DFT results

We ran r2SCAN+rVV10 on C28H32Cl2MnN8O2 (space group P-1) and found that its bulk elastic modulus is 14 GPa. We ran r2SCAN meta-GGA on Y6Ge2PS3 (space group C2/m, No. 12) and found that its bulk elastic modulus is 81 GPa.